Simulation summary

Task: estimate the derived from the RPA on the spins' coupling (on r²SCAN+U's orbitals) result for CrTiBr6 (P-31c, no. 163) (remark: too small to rank the orders).
Answer: energy gain of the best antiparallel spin arrangement over parallel alignment in the random phase approximation 2.7 meV per magnetic atom

Task: estimate the derived from the RPA on the spins' coupling (on r²SCAN+U's orbitals) result for NiAsO3 (P1, no. 1).
Answer: energy gain of the best antiparallel spin arrangement over parallel alignment in the random phase approximation 5.6 meV per magnetic atom

Q: What does derived from the RPA on the spins' coupling (on r²SCAN+U's orbitals) give for CdFe(SO4)2 (C2/m) (remark: too small to rank the orders)?
A: The energy gain of the best antiparallel spin arrangement over parallel alignment in the random phase approximation is 0.3 meV per magnetic atom.

Task: estimate the derived from the RPA on the spins' coupling (on r²SCAN+U's orbitals) result for Gd3CuO6 (Cmc2_1, no. 36).
Answer: energy gain of the best antiparallel spin arrangement over parallel alignment in the random phase approximation 8.6 meV per magnetic atom

Q: What does derived from the RPA on the spins' coupling (on r²SCAN+U's orbitals) give for Mn2Fe3W(PO4)6 (R3)?
A: The energy gain of the best antiparallel spin arrangement over parallel alignment in the random phase approximation is 14 meV per magnetic atom.

Task: estimate the derived from the RPA on the spins' coupling (on r²SCAN+U's orbitals) result for MnSnF4 (Cmc2_1, no. 36).
Answer: energy gain of the best antiparallel spin arrangement over parallel alignment in the random phase approximation 12 meV per magnetic atom

Task: estimate the derived from the RPA on the spins' coupling (on r²SCAN+U's orbitals) result for HfV3O9 (Ama2, no. 40) (remark: too small to rank the orders).
Answer: energy gain of the best antiparallel spin arrangement over parallel alignment in the random phase approximation 0.7 meV per magnetic atom

Q: What does derived from the RPA on the spins' coupling (on r²SCAN+U's orbitals) give for Fe2B2O5 (P-1) (remark: too small to rank the orders)?
A: The energy gain of the best antiparallel spin arrangement over parallel alignment in the random phase approximation is 3 meV per magnetic atom.